When Mg on the Zn site complexed with Sn on the Zn site in ZnO (charge +1, spin 1/2, about Cs symmetry, nucleus: Zn with 4 O at 1.94 to 2.04 Å, 3.31 Å from the atom with the most spin, mean of 2 alike) is calculated with DD-PBE0 on HSE06 geometries (remark: probably depends on the cell's size), the ⁶⁷Zn quadrupolar coupling constant CQ is 14.0 MHz and the Voronoi spin population of the atom is 0.012 electrons.